DFT results

Calculations on zinc-blende ZnS (F-43m) (at 2.5 GPa) with HSE06@PBE yield a calculated direct band gap of 3.576 eV. In experiments on ZnS (zincblende, F-43m) at ambient pressure, the band gap is 3.66 eV (300 K, direct).